First-principles data

1. Pca2₁ Hf<sub>0.5</sub>Zr<sub>0.5</sub>O<sub>2</sub> with 25% Ce on the cation sites, unstressed, one Hf<sub>12</sub>Zr<sub>12</sub>Ce<sub>8</sub>O<sub>64</sub> SQS, uniform polarization inversion, polar → tetragonal → reversed polar: LDA (remark: not checked against measurements) switching barrier 5.0 meV per formula unit, energy of the reversed state relative to the start, with the dopants left in place -2.2 meV per formula unit, spontaneous polarization (half the charge switched along c) 37.9 μC/cm²
2. wurtzite AlN with 4.17% Hf on the cation sublattice and 4.17% C on the anion sublattice, zero external stress, single Al<sub>46</sub>Hf<sub>2</sub>C<sub>2</sub>N<sub>46</sub> SQS cell, lowest-lying free (unconstrained) switching path found, 48-f.u. cell: PBEsol (remark: not checked against measurements) switching barrier 80.0 meV per formula unit
3. vacancy-compensated Mg-doped Pca2₁ Hf<sub>0.5</sub>Zr<sub>0.5</sub>O<sub>2</sub>, Mg on 3.12% of cation sites and vacancies on 1.56% of O sites, (111) film biaxially strained by +3%, one Zr<sub>16</sub>Hf<sub>15</sub>MgO<sub>63</sub> SQS, P reversal in 32 f.u., lowest path found, path unconstrained: r²SCAN+rVV10 (remark: not checked against measurements) switching barrier 24.5 meV per formula unit
4. w-GaN:Sc with Sc at 50% of cation sites, located in every other (0001) cation plane, no applied stress, Ga<sub>24</sub>Sc<sub>24</sub>N<sub>48</sub> supercell, polarity inversion in 48 f.u. via the lowest-energy unconstrained route found: HSE06 on r²SCAN+rVV10 geometries (remark: not checked against measurements) switching barrier 63.4 meV per formula unit
5. wurtzite AlN with Zn on 16.7% of the cation sites and Zr on 16.7% of the cation sites, stress-free, one quasi-random Al32Zn8Zr8N48 cell, lowest unconstrained path found for polarization reversal in 48 formula units: LDA (remark: not checked against measurements) switching barrier 67.9 meV per formula unit
6. vacancy-compensated Gd-doped Pca2₁ Hf<sub>0.5</sub>Zr<sub>0.5</sub>O<sub>2</sub>, Gd on 6.25% of cation sites and vacancies on 1.56% of O sites, no applied stress, Hf<sub>15</sub>Zr<sub>15</sub>Gd<sub>2</sub>O<sub>63</sub> quasirandom supercell (one configuration), homogeneous reversal via polar-spacer layer interchange: LDA (remark: not checked against measurements) switching barrier 42.3 meV per formula unit, energy of the reversed state relative to the start, with the dopants left in place 19.7 meV per formula unit, spontaneous polarization (half the charge switched along c) 50.8 μC/cm²
7. wurtzite-structure GaN with 8.33% of its cation sites occupied by Y, (0001) film biaxially strained by +2%, one Ga<sub>44</sub>Y<sub>4</sub>N<sub>48</sub> SQS, P reversal in 48 f.u., lowest path found, path unconstrained: HSE06 on r²SCAN+rVV10 geometries (remark: not checked against measurements) switching barrier 85.5 meV per formula unit
8. HfO<sub>2</sub>:Zr in the polar orthorhombic phase at 25% cation substitution, the dopants filling adjacent (100) cation planes in turn, stress-free Hf<sub>24</sub>Zr<sub>8</sub>O<sub>64</sub> supercell, uniform polarization switching with interchange of the polar and nonpolar layers: LDA (remark: not checked against measurements; another path to the same state is lower) switching barrier 139.7 meV per formula unit
9. Pca2₁ ZrO<sub>2</sub> with 3.12% Sn on the cation sites, no applied stress, Zr<sub>31</sub>SnO<sub>64</sub> quasirandom supercell (one configuration), homogeneous reversal via polar-spacer layer interchange: r²SCAN+rVV10 (remark: not checked against measurements; the band's highest image may be no saddle; another path to the same state is lower) switching barrier 95.9 meV per formula unit
10. Pca2₁ HfO<sub>2</sub>, (011) orientation, +3% biaxial strain, uniform P reversal, +P → tetragonal → -P: LDA (remark: not checked against measurements; the tetragonal structure is distorted) switching barrier 67.6 meV per formula unit, spontaneous polarization (half the charge switched along c) 49.1 μC/cm²
11. wurtzite-structure ZnO with 50% of its cation sites occupied by Cd, zero external stress, single Zn<sub>24</sub>Cd<sub>24</sub>O<sub>48</sub> SQS cell, lowest-lying free (unconstrained) switching path found, 48-f.u. cell: r²SCAN (remark: not checked against measurements) switching barrier 47.7 meV per formula unit
12. Pca2₁ HfO<sub>2</sub> with 6.25% Si on the cation sites, unstressed, one Hf<sub>30</sub>Si<sub>2</sub>O<sub>64</sub> SQS, uniform polarization inversion, polar → tetragonal → reversed polar: r²SCAN (remark: not checked against measurements; the tetragonal structure is distorted) switching barrier 30.8 meV per formula unit, energy of the reversed state relative to the start, with the dopants left in place 3.1 meV per formula unit, spontaneous polarization (half the charge switched along c) 39.3 μC/cm²
13. polar orthorhombic (Pca21) ZrO2 with La on 3.12% of the cation sites, Ga on 3.12% of the cation sites and compensating vacancies on 1.56% of the O sites, stress-free, one quasi-random Zr30LaGaO63 cell, lowest unconstrained path found for polarization reversal in 32 formula units: HSE06 on r²SCAN+rVV10 geometries (remark: not checked against measurements) switching barrier 15.0 meV per formula unit
14. HfO<sub>2</sub>:(Sc,F) in the polar Pca2₁ phase, 6.25% cation-site Sc and 3.12% anion-site F, no applied stress, Hf<sub>30</sub>Sc<sub>2</sub>O<sub>62</sub>F<sub>2</sub> quasirandom supercell (one configuration), homogeneous reversal via polar-spacer layer interchange: HSE06 on r²SCAN+rVV10 geometries (remark: not checked against measurements; may be too low, as this method's own top may lie elsewhere; another path to the same state is lower) switching barrier 61.5 meV per formula unit
15. polar orthorhombic (Pca21) ZrO2 with Sr on 3.12% of the cation sites and compensating vacancies on 1.56% of the O sites, stress-free, one quasi-random Zr31SrO63 cell, uniform polarization reversal through the tetragonal structure: PBEsol (remark: not checked against measurements) switching barrier 35.9 meV per formula unit, energy of the reversed state relative to the start, with the dopants left in place 22.4 meV per formula unit, spontaneous polarization (half the charge switched along c) 48.8 μC/cm²
16. wurtzite-structure Al<sub>0.67</sub>Sc<sub>0.33</sub>N with 8.33% of its cation sites occupied by Y, (0001) film with ε<sub>xx</sub> = ε<sub>yy</sub> = -2% in the film plane, one Al<sub>28</sub>Sc<sub>16</sub>Y<sub>4</sub>N<sub>48</sub> SQS supercell, all dipoles reversed together via the layered hexagonal structure: r²SCAN+rVV10 (remark: not checked against measurements) switching barrier 349.7 meV per formula unit, energy of the reversed state relative to the start, with the dopants left in place 6.3 meV per formula unit
17. polar orthorhombic (Pca21) ZrO2 with Ge on 12.5% of the cation sites, with the dopants clustered on neighbouring sites, stress-free, Zr28Ge4O64 cell, uniform polarization reversal with the polar and spacer layers swapping roles: LDA (remark: not checked against measurements) switching barrier 13.5 meV per formula unit, energy of the reversed state relative to the start, with the dopants left in place 6.3 meV per formula unit, spontaneous polarization (half the charge switched along c) 39.9 μC/cm²
18. polar o-phase of HfO<sub>2</sub> (Pca2_1) with Si substituting 3.12% of the cations and 3.12% of the O sites left vacant without charge compensation, unstressed, one Hf<sub>31</sub>SiO<sub>62</sub> SQS, uniform polarization inversion, polar → tetragonal → reversed polar: r²SCAN (remark: not checked against measurements; the tetragonal structure is distorted) switching barrier 57.9 meV per formula unit, energy of the reversed state relative to the start, with the dopants left in place 16.3 meV per formula unit, spontaneous polarization (half the charge switched along c) 49.2 μC/cm²
19. polar orthorhombic (Pca21) Hf0.5Zr0.5O2 with In on 3.12% of the cation sites and Ta on 3.12% of the cation sites, stress-free, one quasi-random Hf15Zr15InTaO64 cell, uniform polarization reversal through the tetragonal structure: LDA (remark: not checked against measurements) switching barrier 56.1 meV per formula unit, energy of the reversed state relative to the start, with the dopants left in place -0.2 meV per formula unit, spontaneous polarization (half the charge switched along c) 56.5 μC/cm²
20. orthorhombic Pca2_1 Hf<sub>0.5</sub>Zr<sub>0.5</sub>O<sub>2</sub> with Al and Y on 3.12% and 3.12% of the cation sites and compensating V_O on 1.56% of the O sites, zero stress, single Hf<sub>15</sub>Zr<sub>15</sub>AlYO<sub>63</sub> SQS, homogeneous polarization switching via Pbcm, O ions crossing the cation planes: LDA (remark: not checked against measurements) switching barrier 131.2 meV per formula unit, energy of the reversed state relative to the start, with the dopants left in place 0.1 meV per formula unit, spontaneous polarization (half the charge switched along c) 69.4 μC/cm²
21. polar o-HfO<sub>2</sub> co-doped on the cation sublattice with Gd (12.5%) and Nb (12.5%), unstressed, one Hf<sub>24</sub>Gd<sub>4</sub>Nb<sub>4</sub>O<sub>64</sub> SQS, uniform polarization inversion, polar → tetragonal → reversed polar: LDA (remark: not checked against measurements) switching barrier 43.9 meV per formula unit, energy of the reversed state relative to the start, with the dopants left in place -4.1 meV per formula unit, spontaneous polarization (half the charge switched along c) 56.3 μC/cm²
22. polar orthorhombic (Pca21) Hf0.5Zr0.5O2 with Ga on 6.25% of the cation sites and compensating vacancies on 1.56% of the O sites, (001) film at -2% biaxial strain, one quasi-random Hf15Zr15Ga2O63 cell, uniform polarization reversal with the polar and spacer layers swapping roles: r²SCAN+rVV10 (remark: not checked against measurements) switching barrier 51.2 meV per formula unit, energy of the reversed state relative to the start, with the dopants left in place 29.2 meV per formula unit, spontaneous polarization (half the charge switched along c) 51.4 μC/cm²
23. vacancy-compensated Sc-doped Pca2₁ ZrO<sub>2</sub>, Sc on 6.25% of cation sites and vacancies on 1.56% of O sites, (001)-oriented film at +2% epitaxial strain, biaxial, one Zr<sub>30</sub>Sc<sub>2</sub>O<sub>63</sub> special quasirandom structure, uniform switching through the Pbcm phase, oxygen ions passing through the cation planes: HSE06 on r²SCAN+rVV10 geometries (remark: not checked against measurements) switching barrier 177.2 meV per formula unit
24. polar orthorhombic (Pca21) ZrO2 with Ga on 3.12% of the cation sites, Sc on 3.12% of the cation sites and compensating vacancies on 1.56% of the O sites, stress-free, one quasi-random Zr30GaScO63 cell, uniform polarization reversal with the polar and spacer layers swapping roles: r²SCAN (remark: not checked against measurements) switching barrier 34.5 meV per formula unit, energy of the reversed state relative to the start, with the dopants left in place 19.4 meV per formula unit, spontaneous polarization (half the charge switched along c) 45.5 μC/cm²